Simulation summary

Task: estimate the ωB97X-D3(BJ) result for gaseous MoCl5(SMe2) (name: pentachloro(dimethyl sulfide)molybdenum).
Answer: largest Cl–Mo–S bond angle 178 deg